{"formula": "cubic ordered Mg0.5Cd0.5Ga2O4", "sg": "F-43m", "case": "-1% biaxial strain parallel to (001)", "xc": "GFN1-xTB (tight binding)", "volume [Å³ per atom]": 11.5}
{"formula": "monoclinic NbMoS2Se2", "sg": "Pm", "xc": "GFN1-xTB (tight binding)", "bulk modulus [GPa]": 60}
{"formula": "tetragonal LaBiGa2O6", "sg": "I-42m", "xc": "r2SCAN meta-GGA", "energy of formation [eV per atom]": -2.27}
{"formula": "hexagonal ordered Si0.5Ge0.5", "sg": "P-6m2", "case": "-1.5% biaxial strain parallel to (10-10)", "xc": "HSE06@PBE", "calculated band gap [eV]": 0.68, "expt.": "Si0.5Ge0.5 (alloy, amorphous): optical gap 1.45 eV (film, hydrogenated a-Si,Ge:H, about 50 at.% Ge, glow discharge, Tauc plot)"}
{"formula": "monoclinic SnSiO3", "sg": "Cm", "xc": "DFT (PBEsol)", "calculated band gap [eV]": 0.00}
{"formula": "tetragonal AlVO4", "sg": "I41/a", "xc": "vdW-DF", "hole mass (harmonic mean over directions) [m_e]": 1.606}
{"formula": "trigonal MgCdHgS3", "sg": "P3m1", "xc": "DFT (PBEsol)", "lowest optical phonon at the zone centre (negative if imaginary) [cm⁻¹]": 28.29}
{"formula": "tetragonal LiAl3", "sg": "I4/mmm", "xc": "RPBE", "density of states within about 0.2 eV of the Fermi level [states/eV per atom]": 0.348, "mean Fermi velocity [10⁵ m/s]": 10.65}
{"formula": "La2Zr2O7", "sg": "Fd-3m", "case": "+3% uniaxial strain along [001]", "xc": "r2SCAN meta-GGA", "mean electron mass [electron masses]": 1.02}
{"formula": "Zn2SeTe", "sg": "Pm", "case": "-0.75% biaxial strain in the (001) plane", "xc": "Stillinger-Weber (force field)", "volume [Å³ per atom]": 25.4}
{"formula": "orthorhombic ordered Ge0.25Si0.75C", "sg": "Pmm2", "xc": "PET-OMAD-S (machine-learned potential)", "remark": "doubtful: it includes the strain energy of another functional's geometry", "energy of formation [eV per atom]": 0.40}
{"formula": "ordered HfSnS1.5Se2.5", "case": "two-dimensional crystal", "xc": "HSE06 hybrid DFT", "calculated smallest direct gap [eV]": 2.006}